First-principles data

With HSE, we obtain for a (100)-oriented surface of tetragonal Ag₂CuTaTe₄ (P4̄2m) (terminated by half a plane of Ag, with 2 Te beneath, from the bulk band edges) an E_vac − E_VBM of 4.54 eV.